Computed values

Within SevenNet-0 (machine-learned potential), NiPdSr [Imma] is found to have a formation energy from the elements of -0.30 eV/atom.

GeSb2S4 [R-3m] was studied in LDA, where its formation energy from the elements equals -0.32 eV/atom.

Within optB88-vdW, YHS2 [Pmn21] is found to have a formation energy from the elements of -1.53 eV/atom.

Pb2Cd2SeTe3 [Pm] was studied in r2SCAN, where its formation energy from the elements equals -0.51 eV/atom.

tetragonal InTe [I4/mcm] was studied in N12, where its formation energy from the elements equals -0.23 eV/atom. Experiment gives it a formation enthalpy of -17.2 kcal/mol, or -0.373 eV/atom (298 K).

Within r2SCAN, TiZrSb2O [C2/m] is found to have a formation energy from the elements of -1.32 eV/atom.

CdZnPt2Sr [I-4m2] was studied in HSE06 (remark: doubtful: it includes the strain energy of another functional's geometry), where its formation energy from the elements equals -0.66 eV/atom.

Ni2Ta3 [I4/mmm] was studied in PET-OMat-S (machine-learned potential), where its formation energy from the elements equals -0.17 eV/atom.

Within LDA, ordered AgIn0.5Ga0.5O2 [R-3m] (2/2 superlattice) (remark: doubtful: it includes the strain energy of another functional's geometry) is found to have a formation energy from the elements of -1.28 eV/atom.

Within LAK, AuCs5O2Te [P4/mmm] is found to have a formation energy from the elements of -1.24 eV/atom.

Within RPA@r2SCAN, CSi3 [Pmmn] is found to have a formation energy from the elements of 0.13 eV/atom.

Sc2Ge [P-3m1] was studied in LDA, where its formation energy from the elements equals -0.27 eV/atom.

Mo2CGe [R3m] was studied in HSE06 (remark: doubtful: it includes the strain energy of another functional's geometry), where its formation energy from the elements equals -0.02 eV/atom.

Within MACE-MPA-0 (machine-learned potential), ordered In0.5Ga0.5Te [I4/mcm] is found to have a formation energy from the elements of -0.34 eV/atom.

Within PET-OMAD-S (machine-learned potential), Ca2AsI [R-3m] is found to have a formation energy from the elements of -1.49 eV/atom.

AlLuO3 [R3c] was studied in HSE06 (remark: doubtful: it includes the strain energy of another functional's geometry), where its formation energy from the elements equals -3.43 eV/atom.